DFT results

## TiSSe (P-3m1, #164)
r²SCAN+D3(BJ) results
remark: doubtful
density of states within about 0.4 eV of the Fermi level: 0.253 states/eV per atom